According to r2SCAN50, Ge2Si5 in #12 has a calculated largest spacing between adjacent energy levels near the Fermi level of 3.132 eV and a calculated HOMO-LUMO energy gap ΔEHL of 3.132 eV.
According to r²SCAN, a neutral Sn vacancy (site 1 of 2) in MgPb3Sn2Se6 in P3m1 (36-atom cell) has an average outward displacement of the defect's nearest neighbors of 0.077 Å and a maximum host-atom displacement of 0.144 Å.
According to TM, the (001) facet of intermetallic Fe4Pt3Pd2 in #12 (15.3 Å thick) has an electronic density of states near the Fermi level (within about 0.2 eV) of 0.771 states/eV per atom, a near-EF spin polarization of -61.09 % and a largest local magnetic moment (spin contribution) of 3.240 Bohr magnetons.
At the r²SCAN level, the (110) surface of ZrAg2In in Fm-3m (7.1 Å film) shows an electron work function of 4.41 eV.
According to HSE, a Co atom occupying a Zn lattice site (Co(Zn)) (site 2 of 5) in ZnS (zinc sulfide) in #8 (1 in every 15 substituted) has a substitution energy E_sub of 0.08 eV.
According to HSE12, a Ni atom occupying a Pt lattice site (Ni(Pt)) (site 1 of 2) in D0c Pt3Al (1 in every 24 substituted) has an electronic density of states near the Fermi level (within about 0.4 eV) of 0.384 states/eV per atom.
At the rVV10 level, an isolated sheet of TaBSe in #166 (thickness of 2 layers) shows an electronic density of states near the Fermi level (within about 0.2 eV) of 0.222 states/eV per atom.
According to r²SCAN, the (101) facet of intermetallic MnFe4Ni5 in #83 (8.9 Å thick) has an average nearest-neighbor distance ⟨dNN⟩ of 2.405 Å, a distance between the top and bottom atomic planes of the slab of 8.063 Å and a minimum atomic pair distance r_min of 2.301 Å.
At the r²SCAN level, the (100) facet of YZrAs (yttrium zirconium arsenide) in #139 (6.1 Å thick) shows a surface energy σ of 1.47 J m-2.
According to PET-OMat-S (machine-learned potential), a neutral missing Sc atom (v(Sc)) (site 1 of 4) in Y3Sc4AlN8 (yttrium scandium aluminum nitride) in #3 (32-atom supercell, elemental reference states) has an E_form of 8.71 eV.
According to HSE, the (010) facet of intermetallic AgCu5 in #38 (6.6 Å thick) has a calculated band gap Eg of 0.00 eV.
At the HSE03 level, a neutral In-on-Sr antisite (In(Sr)) in intermetallic SrAgIn2 in #63 (supercell size: 32 atoms) shows an electronic density of states near the Fermi level (within about 0.4 eV) of 0.350 states/eV per atom.
At the PET-MAD-S 1.6 (machine-learned potential) level, the (11-20) surface of NbMoRuC in P-6m2 (6.0 Å film) shows a surface energy σ of 2.78 J m-2.
According to HSE, Se in #221 has an electronic density of states near the Fermi level (within about 0.2 eV) of 0.443 states/eV per atom and an average electron speed at the Fermi level of 17.75 10⁵ m/s.
At the PBEsol+DMFT level, a (10-10)-oriented slab of intermetallic Ti2NiAl3 (around 9 Å in thickness, indices relative to the ordered structure's axes, outermost Al exchanged for Si) shows a largest long-lived d-shell local moment in the paramagnetic state of 0.446 Bohr magnetons, a maximum instantaneous local moment of a d shell of 1.698 Bohr magnetons and a quasi-particle mass in units of the bare band mass of 1.354.
According to MACE-MPA-0 (machine-learned potential), Ru6Ta3Mo3Ni4 in Fmm2 has a mean atomic volume of 14.1 Å3/atom.
According to r²SCAN, a neutral Al-on-Mo antisite (Al(Mo)) (site 1 of 2) in intermetallic Mo5RuAl2 in #115 (supercell size: 32 atoms) has an average outward displacement of the defect's nearest neighbors of -0.007 Å and a maximum host-atom displacement of 0.039 Å.
At the PBEsol+DMFT level, a neutral missing Co atom (v(Co)) in ScCoP (scandium cobalt phosphide) in #62 (supercell size: 24 atoms) shows a largest long-lived d-shell local moment in the paramagnetic state of 0.300 Bohr magnetons and a maximum instantaneous local moment of a d shell of 1.401 Bohr magnetons.
At the r2SCAN+D3(BJ) level, Ca2Bi2Se5 (calcium bismuth selenide) in #164 shows a lattice parameter a of 4.159 Å and a unit-cell parameter c of 16.62 Å.
According to HSE, P substituting for Se (next to 3 Sb) in Ge2Sb4Se3Te5 in Cm (1 in 9) has a calculated HOMO-LUMO energy gap ΔEHL of 0.000 eV.
At the DFT-LDA level, ordered Mg0.5Hg0.5S in #8 shows a calculated minimum direct energy gap of 1.319 eV.
According to HSE, Zr substituting for Hf (site 1 of 2) in Hf2TiN3 in P21/m (25% Zr) has an electronic density of states near the Fermi level (within about 0.4 eV) of 0.290 states/eV per atom.
At the GGA-PBEsol level, the (010) facet of intermetallic SrAu3Sn3 in #59 (11.2 Å thick) shows an electronic density of states near the Fermi level (within about 0.2 eV) of 0.370 states/eV per atom.
At the HSE level, a Ga atom occupying a Ge lattice site (Ga(Ge)) in Y5Ge3 (yttrium germanide) in #193 (1 in every 12 substituted) shows an electronic density of states near the Fermi level (within about 0.4 eV) of 0.406 states/eV per atom.